First-principles data

## hexagonal Hf<sub>3</sub>B<sub>2</sub>Bi (P6<sub>3</sub>/mmc, hexagonal), neutral vacant Bi site, 36-atom host supercell
r2SCAN+SOC results
electronic density of states near the Fermi level (within about 0.4 eV): 0.361 states/eV per atom

## monoclinic Au<sub>2</sub>Al<sub>10</sub>Mn (C2/m, monoclinic), well-separated dopants
hybrid DFT (HSE06) results
electronic density of states near the Fermi level (within about 0.4 eV): 0.308 states/eV per atom
spin polarisation near the Fermi level: -22.57 %
total spin moment m<sub>s</sub> of the cell: 2.736 μB
largest on-site spin moment: 3.388 μB